Crystal & System & Method & Remark & Potential energy referenced to the undisturbed surface and a distant projectile [eV] \\
\hline
Si(100)-(2×1), with one H on each dimer atom & one impact of a neutral 25 eV Ne atom, incident along the normal, on a line that passes 1.92 Å from Si 1.2 Å below the top and 0.14 Å from Si 2.5 Å below the top, slab at 0 K, at the moment of the greatest force on the projectile & r²SCAN & not checked against measurements; one trajectory, not a mean & 16.02 \\